compound	space group	case	method	result
thortveitite-type magnesium pyroarsenate	-	-	rVV10	electron effective mass 0.39 m_0
ZrSnCl6	P-31m	on the lattice of ZrTiCl6	optB88-vdW	theoretical Eg 0.00 eV